Mn11SiO24 [P2, No. 3] was studied in r²SCAN+U, where its magnetic moment equals 0.00 μB per atom. RbSn [P42/nnm, No. 134] was studied in DFT-HSE06, where its theoretical band gap equals 0.78 eV.